First-principles data

Ag3Zn3CdSn (Pmm2) by DFT (LDA) -> calculated E_gap 0.0 eV
HfZrO4 (I-4m2) by DFT-PBEsol (remark: doubtful) -> hole effective mass (harmonic mean over directions) 1.113 mₑ
hcp Sc, at 6 GPa by DFT (r2SCAN) -> lowest q = 0 optical phonon frequency ν_opt (minus sign if imaginary) 132.4 cm⁻¹
PdAu3Sn2 (C2/m), +0.75% biaxial strain in the (001) plane by DFT-PBE -> cell parameter a 14.43 Å, b lattice parameter 3.495 Å, unit-cell parameter c 10.21 Å, volumetric mass density 12.26 g cm⁻³, average nearest-neighbor distance ⟨dNN⟩ 2.780 Å, minimum first-shell distance around Pd 2.779 Å
MnCuTe2 (P4/mmm) by DFT-PBE -> net magnetization 1.0 μ_B/atom
In2O3 (R-3), +1.8% shear strain between [0001] and [11-20] by DFT (r2SCAN) -> strain energy 0.688 meV per atom, shear stress component 0.911 GPa
Sc2Se2Te, ultrathin sheet by DFT (LDA) -> calculated min. direct gap 1.291 eV
NaMnBi (P4/nmm), +1.5% biaxial strain in the (110) plane by DFT (r2SCAN) (remark: doubtful) -> minimum first-shell distance around Na 3.304 Å, d_max from Na to its first coordination shell 3.491 Å
Bi4TeSe3 (R-3m), -1% biaxial strain in the (0001) plane by PET-MAD-S 1.6 (machine-learned potential) -> strain energy 0.392 meV per atom, average in-plane stress (tensile positive) -0.166 GPa
Ag4CuAl5 (P-6m2), at 1.5 GPa by AM05 -> electronic density of states near the Fermi level (within about 0.2 eV) 0.250 states/eV per atom
GeHf5N8 (R-3m) by DFT-PBE -> conduction-band effective mass 0.26 mₑ
ZrO2 (I4/m) by DFT-PBEsol -> volumetric mass density 4.801 g cm⁻³, average nearest-neighbor distance ⟨dNN⟩ 1.991 Å, cell parameter a 9.251 Å, unit-cell parameter c 3.984 Å, ⟨d⟩ from the Zr site to its 4 NNs 2.029 Å; vs expt.: ZrO2 (baddeleyite, P21/c): density = 5.82 g/cm³ (mineral)
B6N5P (R32) by rSCAN -> hole effective mass (harmonic mean over directions) 0.482 mₑ
RuPtO4 (Cmmm), +0.5% uniaxial strain along [010] by DFT-PBEsol -> electronic density of states near the Fermi level (within about 0.2 eV) 0.616 states/eV per atom, strain energy 0.255 meV per atom, σ (uniaxial, tension positive) 1.956 GPa
Ba4La2Fe7O15 (Cmmm) by PBE+U -> net magnetization 1.1 μ_B/atom
SrPbTi2O6 (I-42m), at 12 GPa by DFT-PBEsol -> average volume per atom 11 Å^3/atom
Na2SnGeCl6 (P4/mmm), at 8 GPa by DFT-PBEsol -> cell parameter a 4.968 Å, unit-cell parameter c 9.905 Å, volumetric mass density 3.057 g cm⁻³, average nearest-neighbor distance ⟨dNN⟩ 2.614 Å, ⟨d⟩ from the Na site to its 12 NNs 3.520 Å
CdPtCl6 (R-3m) by PET-MAD-S 1.6+D3(BJ) (machine-learned potential) -> average volume per atom 30 Å^3/atom
Zn4SeTe3 (P-4m2) by DFT-PBEsol -> average volume per atom 27 Å^3/atom
Sr2HfTiO6 (P4/mmm) by DFT-PBEsol -> average volume per atom 13 Å^3/atom
Ba3HgMnO6 (R-3c) by DFT (r2SCAN) -> maximum local spin moment 2.930 μB
Pb8S3Se5 (Pm), +1.6% biaxial strain in the (001) plane by rev-vdW-DF2 -> cell parameter a 4.375 Å, b lattice parameter 8.747 Å, unit-cell parameter c 12.18 Å, volumetric mass density 7.655 g cm⁻³, average nearest-neighbor distance ⟨dNN⟩ 2.989 Å, minimum first-shell distance around Pb 2.932 Å
GaAlAsSb (P3m1), +2% biaxial strain in the (0001) plane, other dimensions held by DFT (LDA) -> strain energy 9.551 meV per atom, average in-plane stress (tensile positive) 2.961 GPa
LiFeAs2O7 (C2) by MACE-MPA-0 (machine-learned potential) -> average volume per atom 12 Å^3/atom
Y2Re4SiGeC2 (Amm2), +1.6% biaxial strain in the (001) plane by DFT-PBE -> cell parameter a 7.494 Å, b lattice parameter 4.032 Å, unit-cell parameter c 10.75 Å, volumetric mass density 10.71 g cm⁻³, average nearest-neighbor distance ⟨dNN⟩ 2.222 Å, minimum first-shell distance around Y 2.780 Å
CuInO2 (P63/mmc) by hybrid DFT (HSE06) -> calculated min. direct gap 2.888 eV
Hf3Nb4C3N4 (Cm), -1% uniaxial strain along [010] by DFT-PBEsol -> average volume per atom 11 Å^3/atom
Hg4SSe3 (P3m1) by DFT (r2SCAN) -> cell parameter a 4.332 Å, unit-cell parameter c 14.19 Å, volumetric mass density 7.714 g cm⁻³, average nearest-neighbor distance ⟨dNN⟩ 2.639 Å, minimum first-shell distance around Hg 2.577 Å, d_max from Hg to its first coordination shell 2.695 Å
Ge4SSe2Te (Pm), +2% biaxial strain in the (001) plane, other dimensions held by rev-vdW-DF2 -> conduction-band effective mass 0.24 mₑ
CoZnO2 (P3m1), no spin by DFT-PBEsol -> cell parameter a 2.992 Å, unit-cell parameter c 5.563 Å, volumetric mass density 6.019 g cm⁻³, average nearest-neighbor distance ⟨dNN⟩ 1.912 Å
MgGe2TiTe5 (P3m1) by DFT (LDA) -> net magnetization 0.0 μ_B/atom
Sn2ZrTiO6 (Fm-3m), on the lattice of Pb2ZrTiO6 by DFT (r2SCAN) -> calculated E_gap 2.1 eV